r²SCAN gives the (101̄1) facet of rhombohedral Ti₈Ta₆Al (R3̄) (film 11.8 angstroms in thickness) a surface energy of 2.4 J/m2.
GGA-PBEsol gives the (112̄0) facet of hexagonal TiAuAl (P6̄m2) (film 4.3 angstroms in thickness) a surface energy of 1.7 J/m2.
r²SCAN predicts that the (112̄0) facet of hexagonal SrAl₂As₂ (P6₃/mmc) (film 8.0 angstroms in thickness) has a surface energy of 0.8 J/m2.
PET-MAD-S 1.6 (machine-learned potential) predicts that the (311) facet of L12 VRh₃ (film 5.7 angstroms in thickness) has a surface energy of 2.9 J/m2.
r2SCAN+D4 predicts that the (100) facet of tetragonal ordered Mg₀.₅Cd₀.₅S (P4̄m2) (film 18.3 angstroms in thickness) has a surface energy of 0.7 J/m2.
PET-OMat-S (machine-learned potential) gives the (100) facet of tetragonal TiNi₄Cu₃ (I4/mmm) (film 3.6 angstroms in thickness) a surface energy of 2.0 J/m2.
GGA-PBEsol predicts that the (010) facet of orthorhombic Pd₆Cu₅Ge (Cmmm) (film 12.6 angstroms in thickness) has a surface energy of 1.7 J/m2.
GGA-PBEsol gives the (001) facet of tetragonal HfNi₄P₂ (P4₂/mnm) (film 5.3 angstroms in thickness) a surface energy of 2.3 J/m2.
MEAM (force field) predicts that the (101̄0) facet of trigonal Ti₅Co₇ (P3̄m1) (film 4.1 angstroms in thickness) has a surface energy of 2.8 J/m2.
MACE-MPA-0 (machine-learned potential) predicts that the (001) facet of cubic TlCl (Fm3̄m) (film 19.0 angstroms in thickness) has a surface energy of 0.1 J/m2.
rev-vdW-DF2 gives the (112̄0) facet of rhombohedral BaPdAgZn (R3m) (film 9.0 angstroms in thickness) (remark: doubtful: it includes the strain energy of another functional's geometry) a surface energy of 0.8 J/m2.
GGA-PBEsol gives the (101̄0) facet of hexagonal BaPd₂Ga (P6₃/mmc) (film 7.6 angstroms in thickness) a surface energy of 1.2 J/m2.